[r2SCAN on HSE06 geometries] Hf1 O4 Si1 [I41/amd], Mn_Hf center, charge 0, spin 3/2, about C2v symmetry, nucleus: O with 1 Si at 1.60 Å and 1 Hf at 2.00 Å, 2.81 Å from the atom with the most spin, mean of 2 alike (remark: in a test radical the isotropic part was over 25% off the all-electron value): isotropic hyperfine parameter a for ¹⁷O = -1.92 MHz, electron–nuclear dipolar coupling constant T for ¹⁷O (A∥ = A_iso + 2T) = -1.36 MHz
[DD-PBE0 on HSE06 geometries] bixbyite Y2O3, nearest-neighbor H_i–v_Y pair, charge -1, spin 1/2, on the Y site with 6 O at a mean 2.28 Å, about C1 symmetry, nucleus: O with 3 Y at 2.29 to 2.39 Å, with the most spin (remark: this charge is never the stable one): isotropic hyperfine parameter a for ¹⁷O = -43.5 MHz, electron–nuclear dipolar coupling constant T for ¹⁷O (A∥ = A_iso + 2T) = -129 MHz, e²qQ/h for ¹⁷O = -15.5 MHz, Voronoi spin population of the atom = 0.894 electrons
[r2SCAN on HSE06 geometries] sapphire (Al2O3), Rh_Al center, charge -2, spin 1, about C3 symmetry, nucleus: O with 4 Al at 1.80 to 2.08 Å, 4.25 Å from the atom with the most spin, mean of 3 alike (remark: in a test radical the isotropic part was over 25% off the all-electron value): isotropic hyperfine parameter a for ¹⁷O = -2.17 MHz, electron–nuclear dipolar coupling constant T for ¹⁷O (A∥ = A_iso + 2T) = -0.29 MHz
[r2SCAN on HSE06 geometries] baddeleyite-type HfO2, nearest-neighbor Ta_Hf–In_Hf pair, charge -1, spin 1/2, about C1 symmetry, nucleus: O with 1 Hf at 2.01 Å, 1 Ta at 2.01 Å and 1 In at 2.24 Å, 2.01 Å from the atom with the most spin (remark: in a test radical the isotropic part was over 25% off the all-electron value): isotropic hyperfine parameter a for ¹⁷O = 1.50 MHz, electron–nuclear dipolar coupling constant T for ¹⁷O (A∥ = A_iso + 2T) = -2.52 MHz
[DD-PBE0 on HSE06 geometries] MgO [Fm-3m], Li on Mg's site next to Li on Mg's site, charge -1, spin 1/2, about C2v symmetry, nucleus: O with 4 Mg at 2.04 to 2.06 Å and 2 Li at 2.10 to 2.11 Å, 3.12 Å from the atom with the most spin (remark: HSE06, which gave the structure, may spread the hole too far): isotropic hyperfine parameter a for ¹⁷O = -7.18 MHz, electron–nuclear dipolar coupling constant T for ¹⁷O (A∥ = A_iso + 2T) = -7.80 MHz, e²qQ/h for ¹⁷O = -0.88 MHz, Voronoi spin population of the atom = 0.045 electrons
[r2SCAN on HSE06 geometries] rutile TiO2, Pt_Ti center, charge +1, spin 1/2, about C1 symmetry, nucleus: O with 1 Pt at 1.97 Å and 2 Ti at 1.98 Å, 2.76 Å from the atom with the most spin (remark: in a test radical the isotropic part was over 25% off the all-electron value): isotropic hyperfine parameter a for ¹⁷O = -3.50 MHz, electron–nuclear dipolar coupling constant T for ¹⁷O (A∥ = A_iso + 2T) = -5.83 MHz
[DD-PBE0 on HSE06 geometries] sinoite (Si2N2O), nearest-neighbor F_O–B_Si pair, charge -1, spin 1/2, about C1 symmetry, nucleus: O with 2 Si at 1.61 to 1.63 Å, 4.08 Å from the atom with the most spin (remark: this charge is never the stable one): isotropic hyperfine parameter a for ¹⁷O = -11.2 MHz, electron–nuclear dipolar coupling constant T for ¹⁷O (A∥ = A_iso + 2T) = -0.64 MHz, e²qQ/h for ¹⁷O = -5.38 MHz, Voronoi spin population of the atom = 0.005 electrons
[PBEsol on HSE06 geometries] beta-Ga2O3 [C2/m], Fe on Ga's site next to Mg on Ga's site, charge +1, spin 3/2, on the Ga site with 6 O at a mean 2.00 Å and the Ga site with 6 O at a mean 2.00 Å, about C1 symmetry, nucleus: O with 1 Fe at 1.83 Å and 2 Ga at 1.91 to 2.05 Å, 1.83 Å from the atom with the most spin (remark: the ground state is unsure): isotropic hyperfine parameter a for ¹⁷O = -4.75 MHz, electron–nuclear dipolar coupling constant T for ¹⁷O (A∥ = A_iso + 2T) = 5.57 MHz, e²qQ/h for ¹⁷O = -4.79 MHz, Voronoi spin population of the atom = 0.141 electrons
[r2SCAN on HSE06 geometries] wurtzite ZnO [P63mc], Cu on Zn's site next to Sn on Zn's site, charge +2, spin 1/2, about C1 symmetry, nucleus: O with 4 Zn at 1.96 to 1.98 Å, 4.88 Å from the atom with the most spin (remark: in a test radical the isotropic part was over 25% off the all-electron value): isotropic hyperfine parameter a for ¹⁷O = -2.43 MHz, electron–nuclear dipolar coupling constant T for ¹⁷O (A∥ = A_iso + 2T) = -1.38 MHz
[hybrid DFT (HSE06)] HfZrO4 [Pc], Al on Hf's site next to F on O's site, polar orthorhombic phase, Hf and Zr in alternate (001) planes, charge -1, spin 1/2, on the O site with 2 Hf and 1 Zr at a mean 2.11 Å, about C1 symmetry, nucleus: O with 2 Zr at 2.13 to 2.18 Å and 2 Hf at 2.13 to 2.29 Å, 2.18 Å from the atom with the most spin: isotropic hyperfine parameter a for ¹⁷O = -8.80 MHz, electron–nuclear dipolar coupling constant T for ¹⁷O (A∥ = A_iso + 2T) = -5.68 MHz, e²qQ/h for ¹⁷O = 1.06 MHz, asymmetry parameter η = 0.88, Voronoi spin population of the atom = 0.071 electrons, integrated s spin density inside the atomic PAW sphere = 0.001 electrons
[hybrid DFT (HSE06)] zinc-blende GaAs [F-43m], Ga on As's site next to O on As's site, charge 0, spin 1/2, about C1 symmetry, nucleus: O with 3 Ga at 1.98 to 2.03 Å, part of the defect, 3.97 Å from the atom with the most spin: isotropic hyperfine parameter a for ¹⁷O = 3.19 MHz, electron–nuclear dipolar coupling constant T for ¹⁷O (A∥ = A_iso + 2T) = 0.26 MHz, e²qQ/h for ¹⁷O = 6.38 MHz, asymmetry parameter η = 0.24, Voronoi spin population of the atom = -0.002 electrons, atomic p spin population ρp (PAW sphere) = -0.001 electrons
[hybrid DFT (HSE06)] α-quartz SiO2, nearest-neighbor F_i–Zr_Si pair, charge 0, spin 1/2, about C1 symmetry, nucleus: O with 1 Si at 1.67 Å and 1 Zr at 2.16 Å, with the most spin: isotropic hyperfine parameter a for ¹⁷O = -41.8 MHz, electron–nuclear dipolar coupling constant T for ¹⁷O (A∥ = A_iso + 2T) = -120 MHz, e²qQ/h for ¹⁷O = -11.3 MHz, asymmetry parameter η = 0.45, Voronoi spin population of the atom = 0.744 electrons, integrated s spin density inside the atomic PAW sphere = 0.011 electrons